DFT results

Task: estimate the hybrid DFT (HSE06) result for S on O's site next to a vacancy of O in monoclinic HfO2 (P21/c) (remark: S_O–v_O(+8) is lower with its parts further apart; S_O–v_O(+8) has rearranged away from the named sites; S_O–v_O(+8) may not be converged; the host may rearrange around S_O–v_O(+8); a level of S_O–v_O may be missing).
Answer: metastable (+7/+8) charge transition level above the VBM 1.32 eV and metastable (+7/+8) charge transition level below the CBM 4.37 eV

Q: What does hybrid DFT (HSE06) give for F on O's site next to N on O's site in monoclinic ZrO2 (P21/c)?
A: The metastable (0/+1) charge transition level above the VBM is 1.35 eV and the metastable donor ionization energy (0/+1) is 3.86 eV.